Simulation summary

Task: estimate the HSE06 on r2SCAN geometries result for an In atom (bonded to 5 O; 3.94 Å from the defect) at an O vacancy with one H 2.4 Å away (charge -1; as H on metal; the missing O was bonded to 1 Ga and 2 Zn; the metals nearest to the vacant site are Zn at 1.5 Å, Ga at 1.6 Å, Zn at 1.6 Å, Zn at 3.5 Å and Ga at 3.6 Å) in InGaZnO$_4$ (amorphous, low density, 5.24 g/cm³) (remark: such values missed their lab check, which had only other elements; a learned potential made the glass; metals trap two of the electrons, and in HSE06 such forms are almost never as stable as charge +1).
Answer: quadrupole coupling C_Q of ¹¹⁵In -220 MHz

Task: estimate the r2SCAN with a full core hole result for an O atom (neighbours In at 2.05 Å (which has 5 O), In at 2.07 Å (6 O), In at 2.12 Å (5 O)) in a-In–Ga–Zn–O with cation ratio In:Ga:Zn = 10:1:1 (no defects, quench #5, broadening = 1 eV, energy calibrated to expt. ZnO peak) (remark: not checked against measurements; a learned potential made the glass).
Answer: peak cross-section of the O K-edge absorption (1st of 2 peaks) 1.09 Mb and peak cross-section of the O K-edge absorption (2nd of 2 peaks) 0.61 Mb

Q: What does harmonic transition-state theory on rev-vdW-DF2 give for the reaction Ru(CH2CHCHCH2)(PhEt)* → Ru(CH2CHCHCH)(PhEt)* + H* on Ru(10-15) precovered with 11.8 H per nm² (1.69 nm² cell, PhEt: ethylbenzene) (remark: this method missed its lab check on clean surfaces' barriers; the barrier may be too low, as DFT didn't follow the whole path; may be too fast, as any rise to the separated fragments isn't counted)?
A: The log10 of the reaction probability per collision from the gas (300 °C, if the layer doesn't block it) is 0.0.

Task: estimate the HSE06 on r2SCAN geometries result for an O atom (neighbours Ga at 1.84 Å (which has 4 O), Ga at 1.85 Å (3 O), Zn at 1.97 Å (4 O); 3.04 Å from the defect) at an O vacancy with one H 4.3 Å away (charge 0; as H on metal; the missing O was bonded to 3 Ga; the metals nearest to the vacant site are Ga at 1.7 Å, Zn at 2.0 Å, In at 2.1 Å, Ga at 3.1 Å and Zn at 3.4 Å) in amorphous In-Ga-Zn oxide (In:Ga:Zn = 1:4:1) (remark: a learned potential made the glass; this form is never the stable one in HSE06).
Answer: net s spin on the atom (in its PAW sphere) 0.006 electrons and net p spin on the atom (in its PAW sphere) 0.072 electrons

Task: estimate the GGA-PBEsol result for the band of the bend of CH bonded to two C and Ru (the 4th highest in wavenumber of 4 such; 6 modes per cell) at the reacting site after the step O-H* + Ru(EtCp)(dmpd) → O-Ru(EtCp)* + Hdmpd (dmpd = 2,4-dimethylpentadienyl) on hydroxylated ($\bar{1}$11) face of monoclinic-phase HfO$_2$ with singly coordinated OH at 2.3 nm⁻² and bridging OH at 2.3 nm⁻² (simulation cell of 1.3 nm²) (remark: not checked against measurements; the product may have lower forms).
Answer: infrared intensity (per cell, field normal to the surface) 18 km/mol

Task: estimate the r2SCAN+rVV10 result for wurtzite ZnO with Cd on 25% of the cation sites ((0001) film at 0% biaxial strain, one quasi-random Zn36Cd12O48 cell).
Answer: effective coordination number of Zn 4.0, mean bond length of Zn 1.973 Å, effective coordination number of Cd 4.0, mean bond length of Cd 2.177 Å, effective coordination number of O 3.8 and mean bond length of O 2.004 Å

Q: What does LAK on r2SCAN geometries give for a Ga atom (bonded to 5 O; 3.84 Å from the defect) at an O vacancy (charge +2; the missing O was bonded to 3 In and 1 Ga; nearest metals Ga at 1.8 Å, In at 2.1 Å, In at 2.1 Å, In at 2.6 Å and Ga at 3.8 Å) in a-InGaO (In:Ga = 2:1) (remark: such values missed their lab check; a learned potential made the glass; includes a lasting rearrangement of the glass)?
A: The quadrupole coupling C_Q of ⁷¹Ga is 13.9 MHz.

Task: estimate the HSE06 ΔSCF on r2SCAN+rVV10 geometries result for an F atom (bonded to P; one of 5 alike) of intact adsorbed PF5 on α-cristobalite SiO$_2$ (101) with silanol number α$_{OH}$ = 4.9 nm⁻² (single silanols) (surface coverage 0.61 nm⁻²) (remark: not checked against measurements; at best metastable, as a reacted form is lower).
Answer: core-level F 1s binding-energy shift (relative to F bonded to P in gaseous PF5, a mean over 5 such atoms) -1.75 eV

Q: What does harmonic transition-state theory on r2SCAN+rVV10//rev-vdW-DF2 give for the elementary step Al(CH$_3$)$_3$* → Al(CH$_3$)$_2$* + CH$_3$* over the Al termination of RuAl(100) in the presence of preadsorbed fluorine (13.0 atoms/nm²) (A = 1.07 nm²) (remark: the same calculation in rev-vdW-DF2 missed its lab check on clean surfaces' barriers; the surface itself rearranges; the layer rearranges into a higher form than its reference, and a lower one may exist; any barrier to entering the layer is left out; an earlier saddle may be higher)?
A: The log10 of the reaction probability per collision from the gas (300 °C, if the layer doesn't block it) is 0.0.

Task: estimate the rev-vdW-DF2 result for the reaction Rh(hfac)(CO)2* → Rh(CF3C(O)CC(CF3)O)(CO)2* + H* on Rh(100) (hfac: hexafluoroacetylacetonate) (remark: this method missed its lab check).
Answer: activation barrier from the adsorbed reactant 1.14 eV and energy of the transition state relative to the gas-phase reactant -3.11 eV

Task: estimate the r2SCAN+rVV10//rev-vdW-DF2 result for CH$_2$ on the CH$_3$-modified NiSi$_2$(111) slab (silicon termination, initial CH$_3$ surface density 3.5 per nm²) (A = 1.15 nm²) (remark: the same calculation in rev-vdW-DF2 missed its lab check on clean surfaces).
Answer: formation energy (against CH4(g) and H2(g)) 1.12 eV and change in adsorption energy from the clean surface (positive if weaker) -0.01 eV

Q: What does r2SCAN on HSE06 geometries give for fluorine on the oxygen site complexed with calcium on the aluminum site in alpha-aluminum oxide (space group No. 167) (charge -1, spin 1/2, about C1 symmetry, nucleus: F with 1 Al at 1.72 Å and 1 Ca at 2.09 Å, part of the defect, 2.66 Å from the atom with the most spin) (remark: this charge is never the stable one)?
A: The net spin on the atom (in its Voronoi cell) is 0.134 electrons.